Simulation summary

- exchange reaction RuH3F2(g) + SiH4(g) → RuH4F(g) + SiH3F(g): CCSD(T)//ωB97X-D3(BJ) (remark: not checked against measurements) reaction enthalpy ΔH_r (298 K) -146.7 kJ mol⁻¹
- the gas-phase abstraction MoHCp(CO)3 + O → MoCp(CO)3 + OH: PBE0-D3(BJ)//ωB97X-D3(BJ) (remark: the same calculation in ωB97M-V missed its lab check on transition metals' reaction enthalpies) reaction enthalpy ΔH_r (298 K) -144.6 kJ mol⁻¹
- ReCl5 + CH3CH(CH3)OH → Re(CH3CH(CH3)O)Cl4 + HCl (protonolysis, gas phase): ωB97M-V//ωB97X-D3(BJ) (remark: this method missed its lab check on transition metals' reaction enthalpies; strong spin-orbit coupling is left out) reaction enthalpy ΔH_r (298 K) -39.9 kJ mol⁻¹, ΔG_rxn (100 °C, 1 bar) -30.9 kJ mol⁻¹, ΔG_rxn (200 °C, 1 bar) -28.0 kJ mol⁻¹, ΔG_rxn (300 °C, 1 bar) -25.2 kJ mol⁻¹, ΔG_rxn (400 °C, 1 bar) -22.3 kJ mol⁻¹
- protolytic elimination of HCl from GeCl3NH2 + NH3 to form GeCl2(NH2)2 in the gas phase: PBE0-D3(BJ)//ωB97X-D3(BJ) reaction enthalpy ΔH_r (298 K) 39.8 kJ mol⁻¹